Calculated properties

Task: estimate the r²SCAN+rVV10 result for CrNb2Te6 (P-1).
Answer: 4d-projected electron count per Nb site in the occupied bands 4.3, centre of gravity of the occupied Nb 4d states with respect to the Fermi energy -2.53 eV, 3d-projected electron count per Cr site in the occupied bands 5.0, centre of gravity of the occupied Cr 3d states with respect to the Fermi energy -1.99 eV, 5s-projected electron count per Te site in the occupied bands 1.8 and centre of gravity of the occupied Te 5s states with respect to the Fermi energy -11.16 eV

Q: What does r2SCAN meta-GGA give for Cu₄In₈Y (I4/mmm)?
A: The 4d-projected electron count per Y site in the occupied bands is 2.3, the centre of gravity of the occupied Y 4d states with respect to the Fermi energy is -2.41 eV, the 3d-projected electron count per Cu site in the occupied bands is 9.7, the centre of gravity of the occupied Cu 3d states with respect to the Fermi energy is -3.56 eV, the 5s-projected electron count per In site in the occupied bands is 1.1 and the centre of gravity of the occupied In 5s states with respect to the Fermi energy is -6.05 eV.

Task: estimate the r2SCAN meta-GGA result for VMnFe4Si2 (R-3m).
Answer: 3p-projected electron count per Si site in the occupied bands 3.1 and centre of gravity of the occupied Si 3p states with respect to the Fermi energy -5.01 eV

Q: What does r2SCAN meta-GGA give for CuHfNaSe₃ (Pnma)?
A: The 3d-projected electron count per Cu site in the occupied bands is 9.7, the copper 3d band centre (filled states only, valence band top at zero) is -2.51 eV, the 5d-projected electron count per Hf site in the occupied bands is 2.7, the 4p-projected electron count per Se site in the occupied bands is 4.8 and the selenium 4p band centre (filled states only, valence band top at zero) is -3.31 eV.